First-principles data

clean Cu(100) surface, Cl atom (bonded to 4 Cu of the surface) of adsorbed atomic Cl, adsorbate coverage of 0.99 per nm² | r²SCAN on r²SCAN+rVV10 geometries | Bader charge on Cl in the ground state -0.57 e | Cl Bader charge (core-hole state, incl. hole charge) -0.06 e | adsorbate Bader electron gain in the core-hole state (overstates charge transfer) 0.49
rocksalt-structured GaN with 8.33% of its cation sites taken by Li and 8.33% by P, fully relaxed, single Ga₄₀Li₄P₄N₄₈ SQS | DFT (LDA) (remark: not checked against measurements) | a-axis length 4.201 Å
anatase TiO₂ (I41/amd) with H at 3.12% of the O positions and a dopant density of 1.8 × 10²¹ /cm³, neutral dopants in a periodic supercell, undoped r2SCAN lattice parameters, without SOC | HSE06 on r²SCAN geometries (remark: this method missed its lab check) | optical effective mass m*_opt from rigidly filling the undoped host's conduction band with as many electrons 1.01 m0 | unscreened plasma energy of the undoped host in the rigid-band approximation at the same electron concentration 1.58 eV
TiSi in Pnma, interstitial Sb | DFT (r2SCAN) (remark: not checked against measurements; it pushes an atom of Si off its site) | solution energy of Sb relative to bulk Sb 5.94 eV
monolayer Ge₂SSe in the SnS structure, Ge and S on top, Ge and Se at the bottom, with no polar displacement, on the polar form's lattice | DFT (r2SCAN) (remark: not checked against measurements; the gap closes away from the polar form, so it's sensitive to the k-mesh) | relative energy E_rel with the polar configuration as reference 910.21 meV per 4-atom cell
bare Ru(0001), band of the rock of CH3 bonded to N (mixed with the antisymmetric deformation of CH3 bonded to N; the highest in wavenumber of 3 such; 4 modes per cell) at the reacting site after the step Ti(NMe2)4 → Ti(NMe2)3* + NMe2*, 1.0 nm² cell | DFT-PBEsol (remark: such values missed their lab check in r2SCAN+rVV10; the product may have lower forms) | mean harmonic wavenumber weighted by IR intensity 1212 cm^-1
amorphous phase of In-Ga-Zn-O with 1:1:4 cation stoichiometry, Zn atom (neighbours O at 1.90, 1.94 and 1.99 Å; H at 1.75 Å; nearest metal Zn at 2.83 Å; 1.75 Å from the defect) at an O vacancy holding one H (charge 0; as H on metal; the missing O was bonded to 1 In and 2 Zn; nearest metals Zn at 1.8 Å, Zn at 1.9 Å, In at 2.5 Å, Zn at 2.8 Å and In at 3.0 Å) | HSE06 on r²SCAN geometries (remark: a learned potential made the glass; this form is never the stable one in HSE06) | s contribution to the local spin moment in the PAW sphere 0.002 electrons | p spin population ρp inside the atom's PAW sphere 0.004 electrons | d contribution to the atomic spin moment inside the PAW sphere 0.005 electrons
Ta₂N in P-3m1, #164, free-standing [2-1-10] NW (diameter 0.58 nm), 6-atom Ta₄N₂ repeat unit | DFT (r2SCAN) (remark: not checked against measurements; magnetic here, unlike the bulk, perhaps spuriously) | excess energy with respect to bulk at 0 K 1.726 eV atom⁻¹ | surface excess energy based on nominal area at 0 K 2.98 J/m^2